Computed values

At the PBEsol ΔSCF on r2SCAN+rVV10 geometries level, a surface Hf atom (bonded to 6 O, and to Cl of the adsorbate; 1.8 Å below the adsorbate-free surface's top heavy atom; one of 3 alike) beside reacted HfCl4 (split into Cl3Hf (on Hf and O) and Cl (on Hf)) on hydroxylated monoclinic HfO2(-111), with 2.3 terminal OH and 2.3 bridging OH per nm² (coverage 0.76 per nm²) (remark: its lab check passed, but had no case like this; other products may be lower; less sure for a transition metal in a compound) shows a Hf 4f7/2 CLS relative to the substrate component of 0.08 eV.